Simulation summary

[r2SCAN+rVV10] one Re atom on a free-standing trigonal-prismatic (1H) WS2 monolayer with two adjacent S top-bottom pairs missing, transition-state structure for through-plane migration across the sheet: distance from the sheet's mid-plane = 0.52 Å, Bader charge of Re = 0.40 e, Hirshfeld moment of Re = 0.33 μB, net spin moment = 1 μB, shortest Re-S distance = 2.40 Å, shortest Re-W distance = 2.44 Å
[r2SCAN+rVV10] Ti single atom + V_S(top) + V_S(bottom), nearest pair, in free-standing 1T-PtS2 monolayer, at the site with the largest binding energy (remark: a lower state that displaces an atom of the sheet isn't counted): distance from the sheet's mid-plane = 0.76 Å, Bader charge of Ti = 1.68 e, shortest Ti-S distance = 2.29 Å, shortest Ti-Pt distance = 2.31 Å